DFT results

ωB97M-V/SMD//B3LYP-D4 gives the intermediate in the aqueous cleavage of the Si-O bond of SiH(OSiH3)2-OSiH3 (a cluster model of hydrogen silsesquioxane) by water (helped by H3PO4) (3 further explicit waters, etchant at 1 mol/L, associative path; at this point: adduct) a Wiberg bond order (WBO) of the silicon–oxygen bond to the leaving group of 0.68, an IAO charge on the central Si atom of 1.61 e and an IAO atomic charge on the departing O atom of -0.99 e.
ωB97M-V/SMD//B3LYP-D4 gives the first intermediate in the aqueous cleavage of the Si-O bond of Si(OSiH3)3-OSiH3 (a cluster model of SiO2) by HF with H3O⁺ (3 further explicit waters, etchant at 1 mol/L, its parts already together, associative path; at this point: adduct) a Wiberg bond order (WBO) of the silicon–oxygen bond to the leaving group of 0.51, an IAO charge on the central Si atom of 1.89 e, an IAO atomic charge on the departing O atom of -0.96 e and a bond order (Wiberg) of the new Si–F linkage of 0.46.
ωB97M-V/SMD//B3LYP-D4 gives the second intermediate in the aqueous cleavage of the Si-O bond of Si(OH)2-O in the ring Si(OH)2O(SiH2O)4 (a cluster model of SiO2) by HF2⁻ (3 further explicit waters, etchant at 1 mol/L, associative path; at this point: adduct) a Wiberg bond order (WBO) of the silicon–oxygen bond to the leaving group of 0.35, an IAO charge on the central Si atom of 1.91 e, an IAO atomic charge on the departing O atom of -0.88 e and a bond order (Wiberg) of the new Si–F linkage of 0.52.
ωB97M-V/SMD//B3LYP-D4 gives the first transition state in the aqueous cleavage of the Si-O bond of Si(CH3)2(OH)-OSi(OH)3 (a cluster model of a low-k organosilicate) by OH⁻ (3 further explicit waters, etchant at 1 mol/L, associative path; at this point: Si-O forms) a Wiberg bond order (WBO) of the silicon–oxygen bond to the leaving group of 0.71, an IAO charge on the central Si atom of 1.69 e, an IAO atomic charge on the departing O atom of -1.01 e and a Wiberg bond order (WBO) of the forming silicon–oxygen bond of 0.20.